Simulation summary

Within DFT-HSE06, Al2VO4 [P4122] is found to have a calculated lowest direct bandgap of 3.20 eV.
Within r2SCAN+rVV10, a Ti(0001)/K2Te(111) stack is found to have a smallest cross-interface atomic separation of 3.01 Å and an interface dipole potential step ΔV of 3.79 eV.
Cd2Sr3Sb2F4 [No. 139] was studied in r2SCAN+rVV10, where its shear modulus G equals 30 GPa and its elastic modulus (E) equals 75 GPa.
a SrS(100)/AlInAs2(100) [zincblende (110)] stack was studied in r2SCAN+rVV10, where its ideal work of separation (W_sep) equals 0.393 J m-2, its smallest cross-interface atomic separation equals 2.37 Å and its interface dipole potential step ΔV equals -1.38 eV.
a bcc W(110)/TiSi2(010) (Fddd) stack was studied in r2SCAN+rVV10, where its ideal work of separation (W_sep) equals 4.37 J m-2, its smallest cross-interface atomic separation equals 2.42 Å and its Φ(W) − Φ(TiSi2) equals 0.461 eV.
the GaSb0.375As0.625–AlAs heterointerface, pseudomorphic on GaAs0.835P0.165(110) was studied in HSE06 + SOC, where its conduction-band edge of AlAs above that of GaSb0.375As0.625 equals -0.00283 eV, its valence-band edge of GaSb0.375As0.625 above that of AlAs equals 1.12 eV, its calculated energy gap of GaSb0.375As0.625 equals 0.773 eV and its calculated energy gap of AlAs equals 1.89 eV.
Within DFT-PBEsol, Ir2Mg2B [No. 71] is found to have a shear modulus G of 52 GPa and an elastic modulus (E) of 139 GPa.
Within r2SCAN+rVV10 with HSE06 band edges, P4/mmm PdHg(101) on R-3c InF3(01-12), fit 3 (remark: this method failed a lab check: a barrier's change between two metals on one substrate) is found to have an E_c − E_F at the interface of 1.26 eV and an E_F − E_v at the interface of 5.18 eV.
Within DFT-r2SCAN, NbZr3O(110) [No. 221] is found to have a specific surface energy of 1.9 J m-2.
Pm-3m HoRh(110) on Fm-3m KI(100) was studied in r2SCAN+rVV10, where its smallest cross-interface atomic separation equals 3.21 Å and its interface dipole potential step ΔV equals 1.34 eV.
Within r2SCAN+rVV10, a SrS(100)/InAs(110) stack, lattice match 2 is found to have an ideal work of separation (W_sep) of 0.531 J m-2, a smallest cross-interface atomic separation of 2.69 Å and an interface dipole potential step ΔV of -1.21 eV.
Within r2SCAN+rVV10 with HSE06 band edges, PbTi3O7(100) covered by BaF2(111), lattice match 2 is found to have a valence-band edge of BaF2 above that of PbTi3O7 of -3.05 eV and a conduction-band edge of BaF2 above that of PbTi3O7 of 2.49 eV.